Calculated properties

sodium copper vanadium selenide NaCu2VSe4 [P-42m, No. 111] by hybrid DFT (HSE06) => computed minimum direct energy gap 1.854 eV
magnesium bromide (MgBr2) [I-42d, No. 122] by HISS => computed minimum direct energy gap 6.097 eV [measured: MgBr2 (P-3m1): band gap = 8.2 eV]